Simulation summary

La3Ta2N3O4 (I-4m2), -0.75% uniaxial strain along [110] by PET-OMat-S (machine-learned potential) => energy relative to the unstrained cell 0.350 meV/atom, uniaxial stress, positive in tension -1.018 GPa
WVGe2Si2 (#99) by DFT-LDA => density of states within about 0.2 eV of the Fermi level 0.345 states/eV per atom
ordered W0.5Mo0.5N (#25), +1% biaxial strain in the (001) plane by GGA-PBE => density of states within about 0.2 eV of the Fermi level 0.539 states/eV per atom, mean Fermi velocity 5.258 10⁵ m/s, energy relative to the unstrained cell 4.781 meV/atom, mean in-plane stress, positive in tension 7.339 GPa
CrFeBr6, ultrathin sheet, +0.8% biaxial strain in its plane by rSCAN (remark: not the ground state) => largest spin moment on one atom 3.910 μB